DFT results

SrCa2WO6 (Pc) (gap: HSE06) was studied in the Bethe-Salpeter equation (on r²SCAN's bands), where its binding energy of the lowest singlet exciton by the Bethe-Salpeter equation equals 1.444 eV, its height of the first bright exciton above the lowest singlet equals 581 meV, its separation of the lowest singlet from the first that isn't dark equals 430 meV, its total oscillator strength of the first bright exciton equals 0.32 per nm³, its best-polarised oscillator strength of the first bright exciton equals 1.0 per nm³ and its height of the lowest singlet exciton above the lowest triplet equals 360.0 meV.
AlPO4 (C2) was studied in the Bethe-Salpeter equation (on r²SCAN's bands), where its binding energy of the lowest singlet exciton by the Bethe-Salpeter equation equals 1.874 eV, its separation of the lowest singlet from the first that isn't dark equals 607 meV and its height of the lowest singlet exciton above the lowest triplet equals 121.8 meV.
Within the Bethe-Salpeter equation (on r²SCAN's bands), thorium nitride fluoride (R$\bar{3}$m, no. 166) is found to have a binding energy of the lowest singlet exciton by the Bethe-Salpeter equation of 0.521 eV and a height of the lowest singlet exciton above the lowest triplet of 49.5 meV.
magnesium fluorosilicate (P312, no. 149) was studied in the Bethe-Salpeter equation (on r²SCAN's bands), where its binding energy of the lowest singlet exciton by the Bethe-Salpeter equation equals 1.876 eV, its height of the first bright exciton above the lowest singlet equals 0.000 meV, its separation of the lowest singlet from the first that isn't dark equals 0.000 meV, its total oscillator strength of the first bright exciton equals 0.13 per nm³, its best-polarised oscillator strength of the first bright exciton equals 0.2 per nm³ and its height of the lowest singlet exciton above the lowest triplet equals 336.5 meV.
Within the Bethe-Salpeter equation (on r²SCAN's bands), LiYSiSe$_{4}$ (P2$_{1}$, no. 4) is found to have a binding energy of the lowest singlet exciton by the Bethe-Salpeter equation of 0.400 eV, a separation of the lowest singlet from the first that isn't dark of 70 meV and a height of the lowest singlet exciton above the lowest triplet of 27.9 meV.
Within the Bethe-Salpeter equation (on r²SCAN's bands), strontium hexafluorosilicate (I4/m, no. 87) is found to have a binding energy of the lowest singlet exciton by the Bethe-Salpeter equation of 2.028 eV, a height of the first bright exciton above the lowest singlet of 796 meV, a total oscillator strength of the first bright exciton of 4.84 per nm³, a best-polarised oscillator strength of the first bright exciton of 7.3 per nm³ and a height of the lowest singlet exciton above the lowest triplet of 167.6 meV.
Within the Bethe-Salpeter equation (on r²SCAN's bands), Cs$_{2}$KBiBr$_{6}$ (I4/m, no. 87) is found to have a binding energy of the lowest singlet exciton by the Bethe-Salpeter equation of 1.140 eV, a height of the first bright exciton above the lowest singlet of 0.000 meV, a total oscillator strength of the first bright exciton of 0.38 per nm³, a best-polarised oscillator strength of the first bright exciton of 1.1 per nm³ and a height of the lowest singlet exciton above the lowest triplet of 709.2 meV.
NaBeAsO$_{4}$ (I$\bar{4}$, no. 82) (gap: HSE06) was studied in the Bethe-Salpeter equation (on r²SCAN's bands), where its binding energy of the lowest singlet exciton by the Bethe-Salpeter equation equals 1.564 eV, its height of the first bright exciton above the lowest singlet equals 476 meV, its total oscillator strength of the first bright exciton equals 3.47 per nm³, its best-polarised oscillator strength of the first bright exciton equals 10.4 per nm³ and its height of the lowest singlet exciton above the lowest triplet equals 503.2 meV.
Within the Bethe-Salpeter equation (on r²SCAN's bands), B$_{2}$C (P4/mbm, no. 127) is found to have a binding energy of the lowest singlet exciton by the Bethe-Salpeter equation of 0.227 eV, a height of the first bright exciton above the lowest singlet of 12 meV, a separation of the lowest singlet from the first that isn't dark of 12 meV, a total oscillator strength of the first bright exciton of 0.27 per nm³ and a best-polarised oscillator strength of the first bright exciton of 0.8 per nm³.
Within the Bethe-Salpeter equation (on r²SCAN's bands), BBO (Aea2, no. 41) (gap: HSE06) is found to have a binding energy of the lowest singlet exciton by the Bethe-Salpeter equation of 0.941 eV.
Within the Bethe-Salpeter equation (on r²SCAN's bands), Hg$_{2}$SiO$_{4}$ (P4$_{2}$/n, no. 86) is found to have a binding energy of the lowest singlet exciton by the Bethe-Salpeter equation of 1.395 eV, a height of the first bright exciton above the lowest singlet of 892 meV and a height of the lowest singlet exciton above the lowest triplet of 401.5 meV.
WMoO6 (P3) was studied in the Bethe-Salpeter equation (on r²SCAN's bands), where its binding energy of the lowest singlet exciton by the Bethe-Salpeter equation equals 0.587 eV, its separation of the lowest singlet from the first that isn't dark equals 49 meV and its height of the lowest singlet exciton above the lowest triplet equals 319.7 meV.
Within the Bethe-Salpeter equation (on r²SCAN's bands), Cs2PbF6 (Fm-3m) is found to have a binding energy of the lowest singlet exciton by the Bethe-Salpeter equation of 2.824 eV, a height of the first bright exciton above the lowest singlet of 544 meV, a total oscillator strength of the first bright exciton of 1.73 per nm³, a best-polarised oscillator strength of the first bright exciton of 1.7 per nm³ and a height of the lowest singlet exciton above the lowest triplet of 912.8 meV.
Within the Bethe-Salpeter equation (on r²SCAN's bands), α-tellurium dioxide is found to have a binding energy of the lowest singlet exciton by the Bethe-Salpeter equation of 0.543 eV, a separation of the lowest singlet from the first that isn't dark of 113 meV and a height of the lowest singlet exciton above the lowest triplet of 236.9 meV.
Within the Bethe-Salpeter equation (on r²SCAN's bands), vacancy-ordered double perovskite Cs2PtBr6 (Fm-3m) (gap: HSE06) is found to have a binding energy of the lowest singlet exciton by the Bethe-Salpeter equation of 1.023 eV, a height of the first bright exciton above the lowest singlet of 850 meV, a total oscillator strength of the first bright exciton of 0.08 per nm³, a best-polarised oscillator strength of the first bright exciton of 0.1 per nm³ and a height of the lowest singlet exciton above the lowest triplet of 291.9 meV.
Within the Bethe-Salpeter equation (on r²SCAN's bands), BaCaMo2O8 (C2/c) is found to have a binding energy of the lowest singlet exciton by the Bethe-Salpeter equation of 2.677 eV, a height of the first bright exciton above the lowest singlet of 349 meV, a separation of the lowest singlet from the first that isn't dark of 349 meV, a total oscillator strength of the first bright exciton of 0.13 per nm³, a best-polarised oscillator strength of the first bright exciton of 0.4 per nm³ and a height of the lowest singlet exciton above the lowest triplet of 359.6 meV.
Within the Bethe-Salpeter equation (on r²SCAN's bands), lanthanum magnesium titanate (P2$_{1}$/c, no. 14) is found to have a binding energy of the lowest singlet exciton by the Bethe-Salpeter equation of 0.778 eV, a height of the first bright exciton above the lowest singlet of 68 meV, a separation of the lowest singlet from the first that isn't dark of 0.000 meV, a total oscillator strength of the first bright exciton of 0.23 per nm³, a best-polarised oscillator strength of the first bright exciton of 0.7 per nm³ and a height of the lowest singlet exciton above the lowest triplet of 115.8 meV.
Within the Bethe-Salpeter equation (on r²SCAN's bands), caesium tetrafluoroborate (P6$_{3}$mc, no. 186) is found to have a binding energy of the lowest singlet exciton by the Bethe-Salpeter equation of 1.969 eV, a height of the first bright exciton above the lowest singlet of 705 meV, a total oscillator strength of the first bright exciton of 2.02 per nm³, a best-polarised oscillator strength of the first bright exciton of 6.1 per nm³ and a height of the lowest singlet exciton above the lowest triplet of 119.7 meV.
Within the Bethe-Salpeter equation (on r²SCAN's bands), Y$_{6}$PtI$_{10}$ (P$\bar{1}$, no. 2) (gap: HSE06) is found to have a binding energy of the lowest singlet exciton by the Bethe-Salpeter equation of 0.359 eV, a height of the first bright exciton above the lowest singlet of 179 meV and a separation of the lowest singlet from the first that isn't dark of 0.000 meV.
Within the Bethe-Salpeter equation (on r²SCAN's bands), lithium carbonate (P3$_{1}$21, no. 152) is found to have a binding energy of the lowest singlet exciton by the Bethe-Salpeter equation of 4.087 eV, a height of the first bright exciton above the lowest singlet of 2385 meV, a separation of the lowest singlet from the first that isn't dark of 1679 meV and a height of the lowest singlet exciton above the lowest triplet of 299.8 meV.
Within the Bethe-Salpeter equation (on r²SCAN's bands), LiSi2N3 (Cmc21) is found to have a binding energy of the lowest singlet exciton by the Bethe-Salpeter equation of 0.730 eV, a height of the first bright exciton above the lowest singlet of 41 meV, a separation of the lowest singlet from the first that isn't dark of 41 meV, a total oscillator strength of the first bright exciton of 0.19 per nm³, a best-polarised oscillator strength of the first bright exciton of 0.6 per nm³ and a height of the lowest singlet exciton above the lowest triplet of 205.6 meV.
CsPF6 (Pa-3) was studied in the Bethe-Salpeter equation (on r²SCAN's bands), where its binding energy of the lowest singlet exciton by the Bethe-Salpeter equation equals 2.310 eV, its height of the first bright exciton above the lowest singlet equals 957 meV, its separation of the lowest singlet from the first that isn't dark equals 922 meV and its height of the lowest singlet exciton above the lowest triplet equals 293.8 meV.
Within the Bethe-Salpeter equation (on r²SCAN's bands), Cs$_{2}$AgBiF$_{6}$ (Fm$\bar{3}$m, no. 225) (gap: HSE06) is found to have a binding energy of the lowest singlet exciton by the Bethe-Salpeter equation of 2.238 eV, a height of the first bright exciton above the lowest singlet of 1292 meV, a total oscillator strength of the first bright exciton of 5.03 per nm³, a best-polarised oscillator strength of the first bright exciton of 5.0 per nm³ and a height of the lowest singlet exciton above the lowest triplet of 410.4 meV.
Within the Bethe-Salpeter equation (on r²SCAN's bands), cesium fluorosulfate (Ima2, no. 46) is found to have a binding energy of the lowest singlet exciton by the Bethe-Salpeter equation of 2.220 eV, a height of the first bright exciton above the lowest singlet of 1599 meV and a height of the lowest singlet exciton above the lowest triplet of 243.9 meV.
Within the Bethe-Salpeter equation (on r²SCAN's bands), lithium orthoniobate (Pmn2$_{1}$, no. 31) is found to have a binding energy of the lowest singlet exciton by the Bethe-Salpeter equation of 2.545 eV, a height of the first bright exciton above the lowest singlet of 155 meV, a separation of the lowest singlet from the first that isn't dark of 32 meV, a total oscillator strength of the first bright exciton of 0.15 per nm³, a best-polarised oscillator strength of the first bright exciton of 0.5 per nm³ and a height of the lowest singlet exciton above the lowest triplet of 434.1 meV.
GeSi$_{2}$O$_{6}$ (I$\bar{4}$2d, no. 122) (gap: HSE06) was studied in the Bethe-Salpeter equation (on r²SCAN's bands), where its binding energy of the lowest singlet exciton by the Bethe-Salpeter equation equals 1.531 eV and its height of the lowest singlet exciton above the lowest triplet equals 398.1 meV.
Within the Bethe-Salpeter equation (on r²SCAN's bands), KNaSO4 (Cc) (gap: HSE06) is found to have a binding energy of the lowest singlet exciton by the Bethe-Salpeter equation of 1.579 eV and a height of the lowest singlet exciton above the lowest triplet of 190.1 meV.
pentalithium gallate (Pmmn, no. 59) (gap: HSE06) was studied in the Bethe-Salpeter equation (on r²SCAN's bands), where its binding energy of the lowest singlet exciton by the Bethe-Salpeter equation equals 0.812 eV, its height of the first bright exciton above the lowest singlet equals 0.000 meV, its total oscillator strength of the first bright exciton equals 2.08 per nm³ and its height of the lowest singlet exciton above the lowest triplet equals 301.7 meV.
Within the Bethe-Salpeter equation (on r²SCAN's bands), elpasolite BiCs<sub>2</sub>F<sub>6</sub>Na (Fm-3m, no. 225) (gap: HSE06) is found to have a binding energy of the lowest singlet exciton by the Bethe-Salpeter equation of 2.116 eV, a height of the first bright exciton above the lowest singlet of 0.000 meV, a total oscillator strength of the first bright exciton of 4.10 per nm³, a best-polarised oscillator strength of the first bright exciton of 4.1 per nm³ and a height of the lowest singlet exciton above the lowest triplet of 1132.6 meV.
Within the Bethe-Salpeter equation (on r²SCAN's bands), PbLuAgF$_{6}$ (P$\bar{6}$, no. 174) is found to have a binding energy of the lowest singlet exciton by the Bethe-Salpeter equation of 2.364 eV, a height of the first bright exciton above the lowest singlet of 1726 meV, a separation of the lowest singlet from the first that isn't dark of 0.000 meV, a total oscillator strength of the first bright exciton of 1.23 per nm³, a best-polarised oscillator strength of the first bright exciton of 1.8 per nm³ and a height of the lowest singlet exciton above the lowest triplet of 605.3 meV.
Within the Bethe-Salpeter equation (on r²SCAN's bands), tetragonal yttrium lithium fluoride is found to have a binding energy of the lowest singlet exciton by the Bethe-Salpeter equation of 2.606 eV, a height of the first bright exciton above the lowest singlet of 23 meV, a separation of the lowest singlet from the first that isn't dark of 23 meV, a total oscillator strength of the first bright exciton of 0.35 per nm³, a best-polarised oscillator strength of the first bright exciton of 0.5 per nm³ and a height of the lowest singlet exciton above the lowest triplet of 141.6 meV.
RaThBr$_{6}$ (C2/c, no. 15) (gap: HSE06) was studied in the Bethe-Salpeter equation (on r²SCAN's bands), where its binding energy of the lowest singlet exciton by the Bethe-Salpeter equation equals 1.659 eV and its height of the lowest singlet exciton above the lowest triplet equals 27.8 meV.